With BEEF-vdW, we obtain for a neutral Ti vacancy (next to 2 C and 4 N) in Ti2NbC2N (I4mm) (30-atom cell) a DOS within ~0.4 eV of EF of 0.286 states/eV per atom.
With PBEsol+DMFT, we obtain for Rh substituting for Fe in FeGe2 (I4/mcm) (1 in 8) a largest screened d-shell local moment in the paramagnetic phase of 1.127 μ_B and a maximum equal-time d-shell moment of 1.951 μ_B.
Calculations on a (100) slab of WIr3 (t_film ≈ 9 Å, surface ∥ parent {0001}_hex, Co replacing the outermost Ir) with r²SCAN yield a DOS within ~0.2 eV of EF of 0.696 states/eV per atom, a spin polarization ratio near the Fermi energy of -27.95 % and a maximum site-projected spin moment of 1.744 μ_B.
With LDA, we obtain for a neutral Li interstitial in BeCdGe2As4 (I-4) (32-atom cell, from the pure elements) (remark: doubtful: it includes the strain energy of another functional's geometry) an E_f of -0.4 eV.